DFT (PBEsol) predicts that Sr2HfZrO6 in C2/m has an energy per atom referenced to the Pmna structure of -0.210 meV atom⁻¹.